With r²SCAN on HSE06 geometries, we obtain for a Si(B)-Va(N) pair in BN (space group F-43m, cubic) (charge 0, spin 1, about C3v symmetry, nucleus: B with 4 N at 1.56 to 1.58 Å, 4.66 Å from the atom with the most spin, mean of 3 alike) a CQ(¹¹B) of 0.15 MHz and a spin density integrated over the atom's Voronoi cell of 0.005 electrons.